Calculated properties

Crystal, Case, Functional, Remark, C_Q(¹⁷O) [MHz]
a-InGaZnO4 cooled at a rate of 3 × 10¹² K/s, "O atom (bonded to 2 In, 1 Ga and 1 Zn; 3.91 Å from the defect) at an O vacancy holding one H (charge +1; as H on metal; the missing O was bonded to 2 Ga and 1 Zn; nearest metals Ga at 1.7 Å, Zn at 1.8 Å, Ga at 2.1 Å, Zn at 3.6 Å and In at 3.6 Å)", LAK on r2SCAN geometries, such values missed their lab check; a learned potential made the glass; includes a lasting rearrangement of the glass, -2.18